r²SCAN predicts that Ti2V3CN4 (P-6m2, No. 187) has a formation energy from the elements of -1.13 eV per atom.
r²SCAN gives lithium zinc bromide (Li2ZnBr4) (P-42m, No. 111) a formation energy from the elements of -1.54 eV per atom.
optPBE-vdW predicts that HfRh2Cu (P4/mmm, No. 123) has a formation energy from the elements of -0.68 eV per atom.
When Cu3Al (phase not stated) is measured, the formation enthalpy is -16.8 kcal/mol, or -0.182 eV/atom (298 K). r²SCAN gives Cu3Al (I4/mmm, No. 139) a formation energy from the elements of -0.20 eV per atom.